Calculated properties

Within harmonic transition-state theory on rev-vdW-DF2, SiHN(CH3)2* → N(CH3)2* + SiH* on Mo(111) (remark: this method missed its lab check on barriers) is found to have a log10 of the forward rate constant in s⁻¹ at 200 °C of 8.8, a log10 of the forward rate constant in s⁻¹ at 300 °C of 9.7, a log10 of the forward rate constant in s⁻¹ at 400 °C of 10.3 and a log10 of the reverse rate coefficient in s⁻¹ per surface site at 300 °C, for unit coverages of the reacting species of 6.7.

Within harmonic transition-state theory on rev-vdW-DF2, the reaction Ru(CH2CHCHCH2)(PhEt)* → Ru(PhEt)* + CH2CHCHCH2* on Ru(0001) precovered with 7.5 H per nm² (1.59 nm² cell, PhEt: ethylbenzene) (remark: this method missed its lab check on clean surfaces' barriers; the barrier may be far too high, as the path may not begin at the reactant's lowest pose; DFT didn't follow the whole path; may be too fast, as any rise to the separated fragments isn't counted) is found to have a log10 of the forward rate constant in s⁻¹ at 200 °C of 2.1, a log10 of the forward rate constant in s⁻¹ at 300 °C of 3.9, a log10 of the forward rate constant in s⁻¹ at 400 °C of 5.2 and a base-10 logarithm of the reaction probability per incident gas molecule at 300 °C, if not blocked by the layer of 0.0.